Computed values

Task: estimate the PET-OMat-S (machine-learned potential) result for Mg2Si [Fm-3m] (+2.4% uniaxial strain along [111]).
Answer: strain energy Es 3.889 meV per atom and uniaxial stress σ (positive in tension) 2.286 GPa